Calculated properties

| crystal | space group | system | functional | shear modulus [GPa] | Young's modulus of elasticity [GPa] |
|---|---|---|---|---|---|
| rhombohedral CsNa₂Au₃Bi₂ | R3̄m | - | r²SCAN+rVV10 | 10.9 | 27.6 |
| orthorhombic TaMoC | P2₁2₁2 | spin-restricted | r2SCAN | 158 | 403 |